Computed values

compound; space group; system; functional; remark; result
RbK2TeH; P4/mmm, #123; tellurium-site arsenic, 1 in 8; GGA-PBEsol; -; "cell spin magnetic moment 1 μ_B; largest atomic spin magnetic moment 0.682 μ_B"
SrAl2Ge2O8; P-3; N substituting for O (2-fold site), 1 in 24; r2SCAN+D3(BJ); -; "cell spin magnetic moment 1 μ_B; largest atomic spin magnetic moment 0.658 μ_B"
LuH2O2Cl; P2_1/m, #11; neutral lutetium-site vacancy, 24-atom cell; r²SCAN; -; "cell spin magnetic moment 3 μ_B; largest atomic spin magnetic moment 1.037 μ_B"
ordered Ga0.5Al2.5N2P; P3m1, #156; neutral aluminum-site vacancy (site 1 of 5), 36-atom cell; LDA; doubtful; "cell spin magnetic moment 0.000 μ_B; largest atomic spin magnetic moment 0.000 μ_B"
C; Fd-3m; Cl substituting for C, 1 in 54; r²SCAN; doubtful: the moment doesn't fit the electron count, so bands are partly filled on this k-mesh; "cell spin magnetic moment 2.333 μ_B; largest atomic spin magnetic moment 0.293 μ_B"
NaLiTa2S4; P-3m1; neutral Li vacancy, 72-atom cell; GGA-PBEsol; doubtful; "cell spin magnetic moment 0.106 μ_B; largest atomic spin magnetic moment 0.003 μ_B"
Ga4Al3P3Sb4; R3m, #160; phosphorus-site silicon (site 3 of 3), 16.7% Si; r²SCAN; doubtful; "cell spin magnetic moment 0.114 μ_B; largest atomic spin magnetic moment 0.032 μ_B"
LiNbO3-type ZnGeO3; R3c; Fe substituting for Ge, 1 in 8; r²SCAN; -; "cell spin magnetic moment 4 μ_B; largest atomic spin magnetic moment 3.461 μ_B"
rock-salt lead monotelluride; Fm-3m, #225; lead-site manganese, 1 in 16; DD-PBE0; -; "cell spin magnetic moment 5 μ_B; largest atomic spin magnetic moment 4.351 μ_B"
vanadium(IV) selenide; -; neutral selenium-site vacancy in a sheet, 36-atom cell; optPBE-vdW; doubtful: the moment doesn't fit the electron count, so bands are partly filled on this k-mesh; "cell spin magnetic moment 5.415 μ_B; largest atomic spin magnetic moment 0.634 μ_B"
NbGa5Se9; P1, #1; middle pair; GGA-PBEsol; -; "cell spin magnetic moment 3.996 μ_B; largest atomic spin magnetic moment 1.053 μ_B; energy change ΔE on forming the pair from isolated defects 0.006 eV"
Ba2CoReO6; Fm-3m; neutral Co-on-Re antisite, 40-atom cell; WC; "not the ground state; doubtful: the moment doesn't fit the electron count, so bands are partly filled on this k-mesh"; "cell spin magnetic moment 14.67 μ_B; largest atomic spin magnetic moment 2.391 μ_B"